At the HISS level, a near-interface N-Ga3 dangling bond for HfO2 on GaN(0001) (1.2 Å into the GaN from interface 2, the N face, (000-1), of GaN against HfO2, total charge 0, reaction: N• + H2 → N-H + H) (remark: one path at one site in one model; the released atom ends up bonded, not free; the products have a lower arrangement; not checked against measurements) shows a ΔEFS vs. DB⁰ + H2(g) of -1.40 eV. At the r²SCAN level, the Si dangling bond with one O and two C back-bonds close to the interface between a SiO2 overlayer and 3C-SiC(001) (0.7 Å into the 3C-SiC from interface 1, total charge 0, reaction: Si• + H2 → Si-H + H) (remark: one path at one site in one model; the end is hardly a minimum; the same calculation in HSE06 missed its lab check) shows a ΔEFS vs. DB⁰ + H2(g) of 0.92 eV.